Pr3Si2O8Cl (C2/c) by r2SCAN meta-GGA -> electron density-of-states effective mass 1.2 m₀, conduction band effective density of states N_c at 300 K 3.3e+19 cm^-3, energy separation to the next conduction band 0.15 eV, effective mass of holes 4.5 m₀, hole DOS effective mass 7.4 m₀, effective density of states in the valence band at 300 K 5.1e+20 cm^-3